Crystal	Symmetry	Method	Calculated Eg^dir [eV]
InAl2N3	I-4m2, no. 119	PBE0@PBE	3.576